Within DFT-r2SCAN, fcc Al Σ11 (113)[1$\bar{1}$0] symmetric tilt grain boundary containing H solute (area per solute atom of 0.93 nm²) (remark: only its sign was checked against measurements) is found to have a free-surface minus interface segregation energy per solute atom (Rice-Wang, negative = embrittling), with the solute at its as-cleaved surface site of -0.46 eV and a change in ideal work of separation per area, solute remaining where cleavage leaves it of -0.08 J/m^2. Cl solute atom in the Σ9 (221)/[1$\bar{1}$0] symmetric tilt GB of face-centred cubic Cu (area per solute atom of 0.77 nm²) was studied in DFT-PBEsol (remark: only its sign in r2SCAN was checked against measurements), where its free-surface minus interface segregation energy per solute atom (Rice-Wang, negative = embrittling), with the solute at its as-cleaved surface site equals -2.69 eV. Within DFT-PBEsol, Ni at the Σ5 (001) twist grain boundary in fcc Rh (area per solute atom of 0.72 nm²) (remark: only its sign in r2SCAN was checked against measurements) is found to have a Δ(2γ_int) per solute atom in the Rice-Wang model, solute at its most stable site on either fracture surface (negative = embrittling) of -0.07 eV. Within DFT-r2SCAN, Cl on the Al site at the coincidence interface between NiAl(110) and Si-terminated 3C-SiC(111) (1 solute per 1.16 nm², 10:14 surface unit cell match, twist angle 10.9°, SiC strain 1.4% and -0.6%) (remark: this method missed its lab check; an idealized interface, with no sites tried inside the SiC; includes a transfer of charge that parted faces wouldn't have) is found to have a Rice-Wang strengthening energy per solute atom (positive = strengthening, negative = embrittling), solute remaining on the SiC surface of -2.13 eV and a change in work of separation per unit area, solute on the SiC fracture surface of -0.29 J/m^2. Within RPBE, sulfur segregated at the Ir(111)∥Ti(0001) coincidence interface (1 solute per 1.02 nm², 16:13 surface unit cell match, twist angle 13.9°, Ti strain 2.7% and 2.7%) (remark: the same calculation in r2SCAN missed its lab check; an idealized interface, with no sites tried inside the Ti; the interface's composition is only metastable; a lower structure may exist; a lower, rearranged form isn't counted; the conductor would break within itself first) is found to have a change in Griffith work of interfacial separation per solute atom (Rice-Wang, negative if embrittling), solute on the titanium fracture surface of -4.52 eV. Mg at the Σ3 (110) twist grain boundary in bcc Mo (one solute atom per 0.84 nm²) was studied in DFT-PBEsol (remark: only its sign in r2SCAN was checked against measurements), where its Δ(2γ_int) per solute atom in the Rice-Wang model, solute at its most stable site on either fracture surface (negative = embrittling) equals -1.40 eV. Within DFT-r2SCAN, S substituting for Ni at the (011) twin boundary in MnP-type NiSi (one solute atom per 0.66 nm²) (remark: not checked against measurements) is found to have a Δ(2γ_int) per solute atom in the Rice-Wang model, solute at its most stable site on either fracture surface (negative = embrittling) of -3.60 eV, an areal change in separation energy caused by the solute, for the most favorable site on either fracture surface of -0.87 J/m^2 and a segregation energy at the free surface for the solute in its preferred site on either fracture surface, zero at a substitutional site in bulk NiSi (negative = segregates) of -3.93 eV. Within RPBE, an interstitial N atom at the TiN(111)/C54-TiSi$_2$(001) coincidence interface with Ti termination on the TiN side (interfacial area of 1.38 nm² per solute, 7:19 surface-cell matching, rotated 4.2°, strains of -3.1% and -3.6% applied to TiN, a the shortest and c the longest lattice axis) (remark: the same calculation in r2SCAN missed its lab check; an idealized interface, with no sites tried inside the TiN; the host has moments that may be an artifact; the interface was relaxed in a higher electronic state; the conductor would break within itself first) is found to have a Rice-Wang strengthening energy per solute atom (positive = strengthening, negative = embrittling), solute remaining on the TiN surface of -0.89 eV. Within DFT-r2SCAN, the C atom at the [1$\bar{1}$00]-axis symmetric tilt grain boundary on the (11$\bar{2}$3) plane of hcp Ru (area per solute atom of 0.83 nm²) (remark: only its sign was checked against measurements; the host has moments that may be an artifact) is found to have a Δ(2γ_int) per solute atom in the Rice-Wang model, solute at its most stable site on either fracture surface (negative = embrittling) of -0.66 eV and an areal change in separation energy caused by the solute, for the most favorable site on either fracture surface of -0.13 J/m^2. Within DFT-r2SCAN, S substituting for Cu at the (101)[010] symmetric tilt grain boundary in θ-CuAl2 (one solute atom per 0.92 nm²) (remark: not checked against measurements; a lower structure of the clean boundary exists) is found to have a Δ(2γ_int) per solute atom in the Rice-Wang model, solute at its most stable site on either fracture surface (negative = embrittling) of -1.89 eV, an areal change in separation energy caused by the solute, for the most favorable site on either fracture surface of -0.33 J/m^2 and a segregation energy at the free surface for the solute in its preferred site on either fracture surface, zero at a substitutional site in bulk CuAl$_2$ (negative = segregates) of -2.44 eV. Within DFT-PBEsol, P at the coincidence interface of Cu(111) with Ta-terminated trigonal Ta2N(0001) (one solute atom per 0.72 nm², matched at 13:9 surface cells, rotated by 13.9°, Ta2N strained by -1.2% and -1.2%) (remark: the same calculation in r2SCAN missed its lab check; an idealized interface, with no sites tried inside the Ta2N; the conductor would break within itself first) is found to have a Rice-Wang strengthening energy per solute atom (positive = strengthening, negative = embrittling), solute remaining on the Ta$_2$N surface of -1.28 eV. interstitial H at the coincidence interface of B20 CoSi(001) with bcc Ta(110) (one solute atom per 1.15 nm², matched at 6:15 surface cells, rotated by 1°, Ta strained by 2.7% and -3.2%) was studied in DFT-r2SCAN (remark: this method missed its lab check; an idealized interface, with no sites tried inside the Ta; the host has moments that may be an artifact; the interface was relaxed in a higher electronic state; the conductor would break within itself first), where its change in Griffith work of interfacial separation per solute atom (Rice-Wang, negative if embrittling), solute on the tantalum fracture surface equals -0.61 eV and its ΔW$_{sep}$ (solute on the Ta fracture surface) equals -0.08 J/m^2.